DFT results

Task: estimate the DFT (PBEsol) result for La6N2O2Se3S in Cm, no. 8.
Answer: mean electron effective mass 0.87 electron masses

Q: What does vdW-DF3-opt2 give for MgScNO in Pmma, no. 51?
A: The mean electron effective mass is 0.74 electron masses.

Task: estimate the DFT (PBEsol) result for Mg2Nb2O7 in C2/m.
Answer: mean electron effective mass 1.86 electron masses

Task: estimate the r2SCAN meta-GGA result for Cd2MgSeTe2 in C2, no. 5.
Answer: mean electron effective mass 0.10 electron masses

Task: estimate the r2SCAN meta-GGA result for KBaBO3 in C2/m, no. 12.
Answer: mean electron effective mass 0.62 electron masses

Task: estimate the DFT-LDA result for strontium pyrotantalate in C2/m, no. 12.
Answer: mean electron effective mass 1.91 electron masses

Task: estimate the DFT-LDA result for CaZn3SeTe3 in R3m, no. 160.
Answer: mean electron effective mass 0.11 electron masses

Q: What does r2SCAN+D3(BJ) give for CaAg2SiSe4 in I222, no. 23?
A: The mean electron effective mass is 0.22 electron masses.

Q: What does BEEF-vdW give for RbY2InS4 in P-6m2, no. 187 (remark: doubtful)?
A: The mean electron effective mass is 1.85 electron masses.

Q: What does r2SCAN meta-GGA give for RbIn2BiI6 in R3?
A: The mean electron effective mass is 1.48 electron masses.

Q: What does HSE06 hybrid DFT give for Sc5AlN6 in Cmmm, no. 65?
A: The mean electron effective mass is 0.27 electron masses.

Q: What does SCAN give for rubidium aluminate in I-42d, no. 122?
A: The mean electron effective mass is 0.39 electron masses.

Task: estimate the MS-B86bl result for ordered In0.2Al0.8P in Cm, no. 8 (remark: doubtful).
Answer: mean electron effective mass 0.35 electron masses

Task: estimate the DFT (PBEsol) result for ordered K0.2Na0.8F in R-3m, no. 166.
Answer: mean electron effective mass 0.55 electron masses

Q: What does r2SCAN meta-GGA give for Li2Ba2ZrSe3S2 in C2/m, no. 12?
A: The mean electron effective mass is 0.58 electron masses.

Task: estimate the r2SCAN meta-GGA result for LiZnSbO4 in I-4.
Answer: mean electron effective mass 0.42 electron masses

Task: estimate the WC result for CsNaTe in P-6m2, no. 187.
Answer: mean electron effective mass 0.23 electron masses

Q: What does mBJ give for ordered AlAs0.2Sb0.8 in R3m, no. 160?
A: The mean electron effective mass is 0.18 electron masses.

Task: estimate the DFT (PBEsol) result for Ca2ZrPbO6 in R3.
Answer: mean electron effective mass 0.72 electron masses

Task: estimate the DFT-LDA result for Sb2S2Te in R3m, no. 160.
Answer: mean electron effective mass 0.21 electron masses

Task: estimate the DFT (PBEsol) result for Na4Pt2S2TeSe in Cm, no. 8 (remark: doubtful).
Answer: mean electron effective mass 0.35 electron masses

Q: What does DFT (PBEsol) give for Sr5AsP7 in Cm, no. 8 (remark: doubtful)?
A: The mean electron effective mass is 0.56 electron masses.

Task: estimate the r2SCAN meta-GGA result for K2Li2TiSe4 in C222 (remark: doubtful).
Answer: mean electron effective mass 1.70 electron masses

Task: estimate the TM result for MoSnS2Te2 in C2, no. 5 (remark: doubtful).
Answer: mean electron effective mass 0.54 electron masses

Task: estimate the DFT (PBEsol) result for Cd4SSe2Te in P-4m2, no. 115.
Answer: mean electron effective mass 0.05 electron masses

Q: What does r2SCAN meta-GGA give for Rb2Sn2PSb in P3m1, no. 156?
A: The mean electron effective mass is 0.35 electron masses.

Task: estimate the SOGGA11 result for Hf3S4Se2 in P3m1, no. 156.
Answer: mean electron effective mass 0.57 electron masses

Task: estimate the DFT (PBEsol) result for Cd3ZnTe4 in P3m1.
Answer: mean electron effective mass 0.07 electron masses

Task: estimate the GFN1-xTB (tight binding) result for SnSi5C6 in C222, no. 21.
Answer: mean electron effective mass 0.42 electron masses

Task: estimate the DFT (PBEsol) result for Rb2CuAgZn2Se4 in C2/m, no. 12.
Answer: mean electron effective mass 0.24 electron masses

Q: What does HSE06 hybrid DFT give for CsSr2SbO in P4/mmm, no. 123?
A: The mean electron effective mass is 0.14 electron masses.

Q: What does DFT (PBEsol) give for LuScO4 in Cm, no. 8 (remark: doubtful)?
A: The mean electron effective mass is 4.27 electron masses.